Calculated properties

According to SevenNet-0 (machine-learned potential), Nb3RuCN2 (space group I4mm) (at 4 GPa) has a volume of 11.9 Å³ per atom.